Computed values

1. CoAl5 in P4/mmm: EAM (force field) (remark: without LO-TO splitting) highest phonon wavenumber at q = 0 (without LO–TO splitting) 297 cm⁻¹
2. LaGaSe₂ in P2₁, No. 4, under biaxial strain of +3% in the (001) plane: DFT-r2SCAN (remark: without LO-TO splitting) highest phonon wavenumber at q = 0 (without LO–TO splitting) 214 cm⁻¹